When single Zr adatom on a free-standing pristine 1T-PtS2 monolayer (at the transition state for passing through) is calculated with r²SCAN+rVV10, the distortion energy of the sheet is 5.68 eV. When one Ta atom on free-standing pristine monolayer 1H-MoS2, at 6% biaxial tension (at the transition state for passing through) is calculated with r²SCAN+rVV10 (remark: the top is a crossing of two electronic states), the distortion energy of the sheet is 4.68 eV. When Sr/GaS monolayer with one upper-face S monovacancy (one Sr atom, no substrate) (at the transition state for passing through) is calculated with r²SCAN+rVV10, the distortion energy of the sheet is 5.13 eV. When single Pb atom on free-standing graphene with a six-atom vacancy (one ring removed) whose 6 edge atoms are each terminated by one F (at the transition state for passing through) is calculated with r²SCAN+rVV10, the distortion energy of the sheet is 7.44 eV. We ran r²SCAN+rVV10 on one Se atom on free-standing monolayer h-BN with a four-atom hole (one N and its three neighbours) whose 6 rim atoms are replaced by O (at the transition state for passing through) and found that its strain energy of the sheet is 0.35 eV and its magnetic moment from the integrated net spin density is 2 μ_B. We ran r²SCAN+rVV10 on one Ir atom on free-standing monolayer 1T-TiS2 with one S vacancy in the upper face (at the transition state for passing through) and found that its distortion energy of the sheet is 2.35 eV.